Calculated properties

Formula & System & Method & Remark & Result \\
\hline
bare WC(0001), ending in W & reaction Mo(CO)6 → Mo(CO)5* + CO*, 0.88 nm² cell, gas at 10 Pa & transition-state theory on optB88-vdW//r²SCAN+rVV10 & r2SCAN+rVV10 missed its lab check on sticking probabilities; a lower path may exist; with estimated vibrations & log10 of the net rate per site in s⁻¹, ignoring competing reactions (150 °C) -35.2; log10 of the net rate per site in s⁻¹, ignoring competing reactions (250 °C) -25.8; log10 of the net rate per site in s⁻¹, ignoring competing reactions (350 °C) -19.5; log10 of the net rate per site in s⁻¹, ignoring competing reactions (450 °C) -14.9 \\
amorphous Si3N4 with 4.3 F and 4.3 NH per nm² & reaction Ru(dmbd)(CO)3 → RuC9H10O3* (in which the surface's Si-N bond parts; Ru(dmbd)(CO)3 = tricarbonyl(2,3-dimethylbutadiene)ruthenium), 1.16 nm² cell, gas at 10 Pa & transition-state theory on ωB97M-V//r²SCAN+rVV10 & r2SCAN+rVV10 missed its lab check on sticking probabilities; its edge-sharing tetrahedra may be unusually reactive; one patch of a glass that a learned potential made; the product can fall back, so it assumes a further step that takes 1 s; the slab has a lower form; with estimated vibrations & log10 of the net rate per site in s⁻¹, ignoring competing reactions (150 °C) -20.5; log10 of the net rate per site in s⁻¹, ignoring competing reactions (250 °C) -17.1; log10 of the net rate per site in s⁻¹, ignoring competing reactions (350 °C) -14.8; log10 of the net rate per site in s⁻¹, ignoring competing reactions (450 °C) -13.7 \\
adsorbate-free amorphous Al2O3 & reaction Ru(tmm)(CO)3 → Ru(tmm)(CO)2* + CO (Ru(tmm)(CO)3 = tricarbonyl(trimethylenemethane)ruthenium) at a full inhibitor layer of (dimethylamino)trimethylsilane (bound by SiMe3(NMe2) → SiC4H12N* + CH3*; 0.9 per nm²), 1.11 nm² cell, gas at 10 Pa & transition-state theory on HSE06-D3(BJ)//r²SCAN+rVV10 & not checked against measurements; an unconfirmed saddle; one patch of a glass that a learned potential made; the separated products may be too high; with estimated vibrations & log10 of the net rate per site in s⁻¹, ignoring competing reactions (150 °C) -10.3; log10 of the net rate per site in s⁻¹, ignoring competing reactions (250 °C) -8.5; log10 of the net rate per site in s⁻¹, ignoring competing reactions (350 °C) -7.2 \\
methylated amorphous SiO2 as a model for SiOCH, with 2.8 Si–CH3 nm⁻² and 1.4 OH nm⁻² & reaction O-H* + Mn(iPr-amd)2 → O-Mn(iPr-amd)* + HiPr-amd (Mn(iPr-amd)2 = bis(N,N'-diisopropylacetamidinato)manganese) at a full inhibitor layer of (dimethylamino)trimethylsilane (bound by SiMe3(NMe2) + H* → SiC3H9* + C2H7N; 0.7 per nm²), 1.45 nm² cell, gas at 10 Pa & transition-state theory on optB88-vdW//r²SCAN+rVV10 & not checked against measurements; from a constrained structure, not a true saddle; one patch of a glass that a learned potential made; the product can fall back, so it assumes a further step that takes 1 s; the slab may have a lower form; with estimated vibrations & log10 of the net rate per site in s⁻¹, ignoring competing reactions (150 °C) 3.9; log10 of the net rate per site in s⁻¹, ignoring competing reactions (250 °C) 2.1; log10 of the net rate per site in s⁻¹, ignoring competing reactions (350 °C) 1.5 \\